{"formula": "triclinic Pd4Au5In intermetallic", "sg": "P-1", "xc": "DFT (r2SCAN)", "occupation n_5p per In atom": 2.1, "In 5p-band center vs. E_F (occupied states) [eV]": -4.12}
{"formula": "tetragonal magnesium ruthenium gallium phosphide (Mg2Ru5GaP2)", "sg": "P4/mbm", "xc": "DFT (r2SCAN)", "density of states at the Fermi energy [per eV per atom]": 0.55}
{"formula": "ZrMo6S8", "sg": "R-3", "xc": "hybrid DFT (HSE06)", "theoretical minimum direct band gap [eV]": 0.75, "bandgap calculated with spin–orbit coupling (SOC) [eV]": 0.64}
{"formula": "trigonal zirconium oxide (Zr2O)", "sg": "P-3m1", "xc": "DFT (r2SCAN)", "unscreened Drude ħω_p [eV]": 4.26, "smallest principal Drude plasma energy ħω_p [eV]": 3.44, "lowest plasmon energy [eV]": 7.53, "percentage of solar radiation absorbed by an opaque slab [%]": 47, "visible light transmittance of a 10 nm film [%]": 28, "hyperbolic bandwidth [eV]": 0.00}